formula & space group & system & functional & remark & result \\
\hline
TiMnPtAl & F$\bar{4}$3m & $\mathrm{Ag_{Pt}}$, sublattice concentration 1/8 & HSE06 hybrid DFT & doubtful & total magnetization of the cell 0.250 μ_B; maximum local spin moment 0.031 μ_B \\
CaRu$_{4}$Sn$_{6}$ & I$\bar{4}$2m & $\mathrm{Al_{Sn}}$ (site 1 of 2), sublattice concentration 1/18 & HSE06 hybrid DFT & - & density of electronic states g(E) within roughly 0.4 eV on either side of the Fermi level 0.458 states/eV per atom \\